Formula & Case & Theory & Remark & Change in ionisation energy from the bare film (from the bulk band edge, mean of both faces) [eV] \\
\hline
free-standing (112) slab of tetragonal (P42/nmc) HfO₂ with 8 cation layers & Miller indices referred to a 3.6 × 3.6 × 5.2 Å cell, 3 H₂O adsorbed per 36 Å² surface cell on each side & r2SCAN+rVV10 & not checked against measurements; the bare film is only metastable; it may have no barrier to the lower form; some molecules are loosely bound and turn easily; sensitive to the arrangement of H; only metastable & 0.02 \\
a free-standing (211) film of 5 cation layers cut from antipolar orthorhombic (Pbca) ZrO2 & indexed on a 10.1 × 5.3 × 5.1 Å cell, with 3 HF taken up on each face per 91 Å² cell & one-shot HSE06 on r2SCAN+rVV10 orbitals and geometries & not checked against measurements; sensitive to the arrangement of H & -0.25 \\
free-standing θ-Al₂O₃(010) slab (C2/m) with 10 cation layers & Miller indices referred to a 11.8 × 2.9 × 5.6 Å cell, 3 H₂O adsorbed per 64 Å² surface cell on each side & one-shot HSE06 on r2SCAN+rVV10 orbitals and geometries & not checked against measurements; sensitive to the arrangement of H & -1.10 \\
free-standing (100) slab of tetragonal (P42/nmc) Hf₀.₅Zr₀.₅O₂ with 8 cation layers & indexed with a = 3.6 Å, b = 3.6 Å, c = 5.2 Å, Hf and Zr on alternating planes, each surface with 3 NH in place of O per 37 Å² & one-shot HSE06 on r2SCAN+rVV10 orbitals and geometries & not checked against measurements; the bare film is only metastable; it may have no barrier to the lower form; sensitive to the arrangement of H; only metastable & -1.74 \\